First-principles data

| Compound | Functional | Remark | Result |
|---|---|---|---|
| one Nb atom on free-standing graphene with a six-atom hole (one ring) whose 6 rim atoms are replaced by N | RPBE on r²SCAN+rVV10 geometries | the same calculation in r2SCAN+rVV10 missed its lab check | binding energy (at its deepest site, against the free atom, positive if bound) 6.19 eV; energy relative to an adatom on the pristine sheet (at its deepest site) -5.46 eV |
| one Li atom on free-standing monolayer 1H-WS2 with two S vacancies, one in each face and as close as they can be | r²SCAN+rVV10 | this method missed its lab check | binding energy (at its deepest site, against the free atom, positive if bound) 2.38 eV; energy relative to bulk Li (at its deepest site) -0.76 eV; energy relative to an adatom on the pristine sheet (at its deepest site) -0.93 eV |
| one Al atom on free-standing monolayer h-BN with a six-atom hole (one ring) whose 6 rim atoms each carry one H | HSE06+rVV10 on r²SCAN+rVV10 geometries | the same calculation in r2SCAN+rVV10 missed its lab check | binding energy (at its deepest site, against the free atom, positive if bound) 0.65 eV; energy relative to the free atom (at the transition state for passing through) 0.44 eV; energy relative to an adatom on the pristine sheet (at its deepest site) -0.32 eV; energy relative to an adatom on the pristine sheet (at the transition state for passing through) 0.76 eV |
| one palladium atom on an unsupported 1H-MoS2 monolayer with two neighbouring sulfur vacancies on the upper side | r²SCAN+rVV10 | this method missed its lab check | binding energy (at its deepest site, against the free atom, positive if bound) 4.50 eV; energy relative to the free atom (at the transition state for passing through) 0.09 eV; energy relative to bulk Pd (at its deepest site) -0.06 eV; energy relative to bulk Pd (at the transition state for passing through) 4.52 eV; energy relative to an adatom on the pristine sheet (at its deepest site) -1.85 eV; energy relative to an adatom on the pristine sheet (at the transition state for passing through) 2.74 eV |
| one Sn atom on free-standing pristine monolayer 1H-MoS2 | RPBE on r²SCAN+rVV10 geometries | the same calculation in r2SCAN+rVV10 missed its lab check | binding energy (at its deepest site, against the free atom, positive if bound) 0.63 eV; energy relative to the free atom (at the transition state for passing through) 5.93 eV |
| single Li atom on freestanding pristine monolayer 1T-HfS2 | r²SCAN+rVV10 | this method missed its lab check | binding energy (at its deepest site, against the free atom, positive if bound) 2.83 eV; energy relative to bulk Li (at its deepest site) -1.21 eV |
| one Ir atom on a free-standing octahedral (1T) HfS2 monolayer missing one S atom from the upper face and a nearest S atom from the lower face | r²SCAN+rVV10 | this method missed its lab check | binding energy (at its deepest site, against the free atom, positive if bound) 8.42 eV; energy relative to the free atom (at the transition state for passing through) -5.99 eV; energy relative to bulk Ir (at its deepest site) -0.84 eV; energy relative to bulk Ir (at the transition state for passing through) 1.59 eV; energy relative to an adatom on the pristine sheet (at its deepest site) -3.57 eV; energy relative to an adatom on the pristine sheet (at the transition state for passing through) -1.13 eV |
| isolated Ru atom on free-standing monolayer 1H-MoS2 with one ring bounded by three vacant S columns | r²SCAN+rVV10 | this method missed its lab check | binding energy (at its deepest site, against the free atom, positive if bound) 6.00 eV; energy relative to the free atom (at the transition state for passing through) -4.86 eV; energy relative to bulk Ru (at its deepest site) 0.67 eV; energy relative to bulk Ru (at the transition state for passing through) 1.81 eV; energy relative to an adatom on the pristine sheet (at its deepest site) -3.15 eV; energy relative to an adatom on the pristine sheet (at the transition state for passing through) -2.01 eV |